Simulation summary

| Formula | Symmetry | System | Method | Remark | Result |
|---|---|---|---|---|---|
| lone Co ad-atom on Ag(100) | - | - | r²SCAN+rVV10 | - | shortest distance to an Ag atom at the most stable adsorption site 2.58 Å; perpendicular height over the clean surface's highest atom, in the most favorable site 1.52 Å; Bader charge in the most favourable adsorption site 0.22 e; magnitude of the Hirshfeld atomic spin population N↑ − N↓ of the adatom at the minimum-energy site 2.13 μB |
| ordered GeSe₀.₇₅S₀.₂₅ | P1̄, #2 | Pt substituting for Ge (Pt_{Ge}), ordered alloy, Wyckoff site 2i with 1 S and 2 Se neighbors at an average distance of 2.53 Å, chemical potentials of the pure elements | HSE06 | a hybrid suits this metal reservoir poorly; not checked against measurements | formation energy for EF in the middle of the band gap 0.45 eV; favoured charge state with the Fermi energy at the middle of the band gap 0.00 e; formation energy at the VBM for charge state +1 0.35 eV; formation energy at the VBM for charge state 0 0.45 eV; formation energy at the VBM for charge state -2 2.05 eV |
| reactant complex of the gas-phase protolysis TaH3Cp2 + CH3C(O)OH → TaH3(CH3C(O)O)Cp + CpH | - | 2S+1 = 1 | PW6B95-D3(BJ)//ωB97X-D3(BJ) | not checked against measurements | enthalpy relative to the separated reactants at 298 K -37.1 kJ/mol |
| Al(C₂H₅)₃* → Al(C₂H₅)₂* + C₂H₅* on the (111) face of Al₃Sc, Al/Sc-terminated, with 6.9 Br nm⁻² preadsorbed | - | in-plane cell area 1.16 nm² | RPBE//rev-vdW-DF2 | the reactant is unbound in this method, so this means little | ETS − EIS, with the adsorbed reactant as initial state 1.13 eV |